Computed values

barium strontium oxide (Ba6SrO7) (space group R-3) / r2SCAN / E_form: -2.78 eV per atom